Computed values

According to r2SCAN, Ti impurity in RuSi (ruthenium monosilicide) in Pm-3m (rich limits from the elemental reference phases or the onset of spontaneous vacancy formation, neglecting secondary compound phases) (remark: this method missed its lab check; this route is in doubt) has a Q (V_Ru mechanism, equilibrium, Ru-rich, from the most stable site) of 6.33 eV and an activation energy for Ru-vacancy-mediated diffusion at equilibrium under Si-rich conditions, referenced to the most stable site of 5.51 eV.
According to HISS, interstitial H near the interface of Al2O3 on cation-terminated In0.5Ga0.5As(001) (0.1 Å into the amorphous Al2O3 from interface 1, the upper cation-terminated (001) face of In0.5Ga0.5As against Al2O3, bonded to 1 O at charge +1, bonded to 1 O at charge -1) (remark: one site in one model; one charge is only metastable; the H stays a proton, with its electrons on the stack's own atoms; the same calculation in HSE06 missed its lab check) has a +1/0 trap level above the In₀.₅Ga₀.₅As valence band edge of 1.44 eV, a +1/-1 trap level above the In₀.₅Ga₀.₅As valence band edge of 1.24 eV and a 0/-1 trap level above the In₀.₅Ga₀.₅As valence band edge of 1.04 eV.
At the r²SCAN+rVV10 level, Agᵢ in Ge₄SeS₃ in P-1 (alloy with ordered site occupancies) shows a Bader charge of the Ag atom in charge state +1 of 0.26 e and a Bader charge of the Ag atom in charge state -1 of 0.13 e.
According to rev-vdW-DF2, the reaction Ti(CH3CH(CH3)O)4* → Ti(CH3CH(CH3)O)3(CH3C(CH3)O)* + H* on Si/Ti-terminated Ti5Si3(0001) (remark: this method missed its lab check; the program warned about an electronic state) has a forward activation barrier from the adsorbed reactant of 0.57 eV and an energy of the activated complex relative to the reactant in the gas phase of -3.16 eV.
According to r²SCAN+rVV10//rev-vdW-DF2, CH₃CH₂OH* → CH₃CH₂O* + H* on Mo(110) precovered with 5.3 I/nm² (in-plane cell area 1.12 nm²) (remark: not checked against measurements; the layer rearranges into a higher form than its reference, and a lower one may exist) has a ΔE of reaction with adsorbates at infinite separation of -1.09 eV.
At the r²SCAN+rVV10 level, the reaction N-TaCl4* + H → N-TaCl3* + HCl (ligand's removal by a hydrogen atom; following N-H* + TaCl5 → N-TaCl4* + HCl; the grafted Ta is bonded to one N of the surface) on θ-TaN(0001), with a full layer of NH in the places of the next N (0.89 nm² cell) (remark: not checked against measurements; its electronic state is in doubt) shows an adsorption energy of the reactant before it reacts (negative values mean binding) of -0.15 eV.
According to HSE06 ΔSCF, an In atom (bonded to 4 O at 1.99 to 2.42 Å and 1 N at 2.17 Å; bonded to the added N; 0.5 Å into the amorphous SiO2 from the interface) at an O vacancy with added N (charge -1; at the interface) in a stack of a-SiO₂/a-InGaZnO₄ stack (remark: atoms' shifts narrowly missed their lab check; one small model of the interface; includes a wider rearrangement of the stack; includes this model's interface dipole) has an In 3d CLS vs. mean BE inside defect-free a-InGaZnO₄ of 0.29 eV.
According to PBEsol on HSE06 geometries, Ta on Hf's site next to interstitial H in HfZrO4 in Pc (polar orthorhombic phase, Hf and Zr in alternate (001) planes, charge -1, spin 1/2, about C1 symmetry, nucleus: Zr with 7 O at 2.03 to 2.27 Å, 3.42 Å from the atom with the most spin) (remark: hardly checked against measurements for such a metal; the isotropic part is numerically unsure by about 3 MHz; the isotropic part lacks core polarization) has a ⁹¹Zr isotropic hyperfine coupling constant of -7.54 MHz.
According to PBEsol on r²SCAN geometries, the recoil ejection of Cl from the surface of reconstructed amorphous InGaZnO₄ with OH, plus 0.9 HCl per nm² (topmost Cl, bonded to 1 surface In atom, initial velocity along the outward normal, 1.16 nm² supercell, T = 0 K) (remark: not checked against measurements; a learned potential made the glass) has an energy to remove a neutral Cl atom to infinity without relaxation of 4.18 eV.
At the r²SCAN ΔSCF on r²SCAN+rVV10 geometries level, a C atom (in C4F6; bonded to F and 2 C, and to Ge of the surface) of reacted hexafluorobutadiene (inserted into a surface Ge-Si bond) on Si0.5Ge0.5(100), with OH on each dimer's Si and H on its Ge, on alternate sides of the row (coverage 0.82 per nm²) (remark: not checked against measurements; one random arrangement of the alloy; other products may be lower) shows a shift in C 1s binding energy relative to the C with 2 C and F neighbours in gaseous C₄F₆ of -2.55 eV, an initial-state part of the C 1s shift (relative to C bonded to 2 C and F in gaseous C4F6) of -0.05 eV and a final-state (screening) part of the C 1s shift (relative to C bonded to 2 C and F in gaseous C4F6) of -2.50 eV.
At the r²SCAN+rVV10 level, a surface Co atom (bonded to H and 9 Co, and to B of the adsorbate; 0.1 Å above the adsorbate-free surface's top heavy atom; one of 2 alike) beside the adsorbed product of the step B2H6 → H* + B2H5* (B2H6 dissociates at its B-H bond) on adsorbate-free Co(0001) (adsorption density 1.19 nm⁻²) (remark: the product may have lower forms) shows an internuclear distance of the cobalt-hydrogen bond of 1.76 Å, a smallest bond length d(Co–Co) of 2.43 Å, a longest Co–Co bond of 2.51 Å and a bond length between surface Co and adsorbate B of 2.19 Å.
At the LAK on r²SCAN geometries level, an In atom (bonded to 5 O; to 6 O without the defect; 2.36 Å from the defect) at an O vacancy (charge +2; the missing O was bonded to 2 In and 2 Zn; nearest metals In at 2.4 Å, In at 2.5 Å, Zn at 2.5 Å, Zn at 2.9 Å and Zn at 2.9 Å) in amorphous InZnO_x (In/Zn = 1/3) (remark: such values missed their lab check, which had only other elements; a learned potential made the glass) shows a C_Q(¹¹⁵In) of 147 MHz.
According to r²SCAN ΔSCF, an O atom (of a hydroxyl; neighbours Zn at 2.01 Å (which has 4 O), Zn at 2.10 Å (4 O), In at 2.15 Å (5 O); H at 0.997 Å; 1.0 Å from the defect) at interstitial H (charge +1; as a hydroxyl; nearest metals Zn at 2.4 Å, Zn at 2.4 Å, Zn at 2.5 Å, Zn at 2.6 Å and Zn at 2.7 Å) in amorphous InZnO_x (In/Zn = 1/5) (remark: a learned potential made the glass; includes a lasting rearrangement of the glass; without the cell's charged background, about 0.2 eV higher per unit of positive charge) has an O 1s XPS binding energy shift vs. the mean over O atoms in the defect-free film of 1.63 eV.
At the ωB97M-V//ωB97X-D3(BJ) level, gaseous Co(EtCp)(OH) (name: (ethylcyclopentadienyl)(hydroxo)cobalt) shows a contribution of cobalt 3d atomic orbitals to the molecular orbital holding the excess electron in the relaxed anion of 92 %, a contribution of carbon 2p atomic orbitals to the molecular orbital holding the excess electron in the relaxed anion of 6 % and a r_rms of the extra electron's orbital in the relaxed anion of 1.0 Å.
At the PBEsol on HSE06 geometries level, the In_Sn–In_Sn pair in rutile stannic oxide (charge -1, spin 1/2, about Cs symmetry, nucleus: Sn with 6 O at 2.05 to 2.08 Å, 4.76 Å from the atom with the most spin, mean of 2 alike) shows a Voronoi spin population of the atom of 0.000 electrons.
At the r2SCAN level, C_La in hexagonal lanthanum(III) oxide (net spin moment: 1 μB for charge -2, 2 μB for charge -3, metastable defect configuration for charge -3) (remark: it has rearranged away from the named sites; one charge is never the lowest (negative U); the same atoms are lower as another defect; the host also self-traps holes; such energies were too low in their lab check) shows a vertical PL energy, valence band hole captured by the defect at q = -3 of 3.25 eV.
According to r²SCAN ΔSCF, an In atom (with a share of the trapped electrons; neighbours O at 2.07, 2.14, 2.15 and 2.61 Å; nearest metal Ga at 2.65 Å; 1.69 Å from the defect) at an O vacancy with one H 3.2 Å away (charge -1; as H on metal; the missing O was bonded to 1 In and 2 Ga; the metals nearest to the vacant site are In at 1.7 Å, Ga at 1.7 Å, Ga at 2.2 Å, Ga at 2.6 Å and Ga at 3.5 Å) in amorphous In-Ga oxide (In:Ga = 1:1) (remark: not checked against measurements; a learned potential made the glass; metals trap two of the electrons, and in HSE06 such forms are almost never as stable as charge +1; includes a lasting rearrangement of the glass; without the cell's charged background, about 0.2 eV higher per unit of positive charge) has an In 3d XPS binding energy shift vs. the mean over In atoms in the defect-free film of -0.31 eV.
At the PBEsol level, Ru₆₀Al₁₅C₂₅ in amorphous form (quenched from the melt) (remark: some light atoms bonded to each other; not fully relaxed; a learned potential made the glass) shows a smallest distance between two aluminum atoms of 2.60 Å, a minimum Al–C pair distance r_min of 2.07 Å, a minimum Al–Ru pair distance r_min of 2.41 Å, a smallest distance between two carbon atoms of 1.43 Å, a minimum C–Ru pair distance r_min of 1.89 Å and a smallest distance between two ruthenium atoms of 2.37 Å.
At the ωB97M-V//ωB97X-D3(BJ) level, formation of the Fe(CO)₄⁻ product ion from gas-phase Fe(CO)₄(PF₃)⁻ by PF₃ loss (remark: not checked against measurements; the double hybrid and the other functionals disagree; the ion is at best metastable) shows a D(0 K) of 0.24 eV.
At the r²SCAN+rVV10 level, an AbbA-BccB-CaaC-BccB-stacked 4-layer GaSe (registry given bottom first, anions in caps) shows an interlayer gap d between layers 1 and 2 from the bottom, measured between facing atomic planes of 3.311 Å, an interlayer gap d between layers 2 and 3 from the bottom, measured between facing atomic planes of 3.306 Å and an interlayer gap d between layers 3 and 4 from the bottom, measured between facing atomic planes of 3.311 Å.
At the LAK on r²SCAN geometries level, the P63mc phase of AlN incorporating 1.3×10²¹ Si atoms per cm³ in place of 2.78% of its Al atoms (supercell with periodic neutral dopants, lattice constants from r2SCAN for the undoped host, m site, no spin-orbit) (remark: not checked against measurements; another form is close in energy, and other methods may prefer it) shows a Si share of the CB edge of 3.7 % and a minority-spin CBM minus majority-spin CBM of -0.094 eV.
At the RPBE on r²SCAN geometries level, amorphous Ru₃₇Ta₃₇N₂₆ with one Ru atom replaced by Zr (mean value over the sites sampled) (remark: not checked against measurements; a learned potential made the glass; only 1 site gave a value; sites were chosen for an easy hop of the host's atom) shows a defect-pair binding energy with a neighbouring V_Ru (positive: attractive, negative: repulsive) of -0.28 eV.
According to r²SCAN ΔSCF on r²SCAN+rVV10 geometries, a surface Ti atom (bonded to 5 O, and to N of the adsorbate; 1.5 Å below the adsorbate-free surface's top heavy atom) beside intact adsorbed NEt3 on hydroxylated anatase TiO2(001), with 4.7 terminal OH per nm² (coverage 0.78 per nm²) (remark: the real surface's full reconstruction is left out; its calibration, in a metal, may not carry over; at best metastable, as a reacted form is lower; less sure for a transition metal in a compound) has a Ti 2p3/2 core-level binding energy (CLBE, from the surface's pre-adsorption vacuum level, aligned to one measured peak) of 463.34 eV.
At the r²SCAN+rVV10 level, a Ge dangling bond back-bonded to three Ge atoms near the SiO₂/Ge(001) interface (0.7 Å into the Ge from interface 1, total charge 0, reaction: Ge• + HCl → Ge-Cl + H) (remark: one path at one site in one model; an end point may not be fully relaxed; not checked against measurements) shows an asymptotic reaction energy (separated reactants to separated products) of 1.28 eV.
According to RPBE//r²SCAN+rVV10, the etch step Cl(g) → Cl (on the site's own Si), with the surface's Ge-Si parted (the first reaction of Cl• near the Si-Si back bond of (*Ge)(*Si)SiCl2; once the site has reacted with 1 Cl2; Ge in place of one of the site's Si neighbours) on Si(100)(2×1) with two Cl atoms per dimer (one on each Si) (simulation cell of 1.18 nm²) (remark: not checked against measurements; includes the strain of a crowded layer; without the halogen atom's spin-orbit coupling) has a ΔE_ads prior to reaction (< 0 when bound) of -0.24 eV and a reaction energy ΔE_r (product relative to isolated reactants) of -1.88 eV.
At the PBEsol ΔSCF on HSE06 geometries level, an N atom (bonded to 3 Si at 1.74 to 1.80 Å; 3.4 Å from the defect's centre; 2.5 Å into the amorphous Si3N4 from the interface) at an N vacancy (charge -1; 3.2 Å into the amorphous Si3N4 from the interface) in a stack of Si₃N₄/Si(001) stack (remark: atoms' shifts narrowly missed their lab check; one small model of the interface) shows a ΔBE (N 1s, same atom, with defect minus without) of -0.69 eV, a N 1s initial-state shift referenced to the same atom without the defect of -0.58 eV and a ΔE_B^final(N 1s), screening term only, vs. the same atom without the defect of -0.11 eV.
At the r²SCAN+rVV10 level, the reaction SiH3CH3(g) → SiH3* + CH3* (dissociative adsorption; SiH3 goes to the Ge rest atom and CH3 to the Ge adatom) at an adatom and the nearest rest atom (bare Ge and bare Ge) on clean Ge(111) 2×2 surface with Ge adatoms (A = 1.66 nm² per surface cell) shows a d(Si-Ge) of the new bond, product of 2.38 Å and a d(C-Ge) of the new bond, product of 1.97 Å.
According to HSE06, the Liᵢ–In_Hf pair in monoclinic hafnium dioxide (charge +1, spin 1/2, about C1 symmetry, nucleus: Hf with 7 O at 2.07 to 2.19 Å, 2.16 Å from the atom with the most spin) has a Voronoi spin population of the atom of -0.018 electrons, a s-projected spin magnetization within the atom's PAW sphere of -0.001 electrons, a p contribution to the site's PAW-sphere spin magnetisation of -0.001 electrons and an integrated d spin density inside the atomic PAW sphere of -0.018 electrons.
According to PBEsol, an individual manganese atom adsorbed on the (110) surface of copper under an equibiaxial compressive strain of 1.5% (remark: the same calculation in r2SCAN+rVV10 missed its lab check on metal adatoms) has an adatom binding energy relative to the free atom (negative = bound) of -3.333 eV.
At the rev-vdW-DF2 level, the reaction Ir(acac)3* → Ir(acac)2* + acac* on Ir(100) (acac: acetylacetonate) (remark: this method puts whole depositions too far uphill) shows a ΔE of reaction with adsorbates at infinite separation of -2.32 eV.
According to binary-encounter-Bethe (BEB) theory on G0W0 levels//ωB97X-D3(BJ), gaseous WO2(NEtMe)2 (name: bis(ethylmethylamido)dioxotungsten) (remark: not checked against measurements) has an electron-impact TICS at 70 eV of 30.1 Å², an electron-impact TICS at 100 eV of 29.7 Å², an electron-impact TICS at 200 eV of 24.0 Å², an electron-impact TICS at 500 eV of 14.3 Å² and an electron-impact TICS at 1000 eV of 8.70 Å².
According to rev-vdW-DF2, adsorbed O atom on CH₂CHCH₂-precovered Ru(0001), CH₂CHCH₂ precoverage 2.9 × 10¹⁴ cm⁻² (in-plane cell area 1.02 nm²) has a shortest adsorbate-to-substrate O–Ru bond distance of 2.01 Å.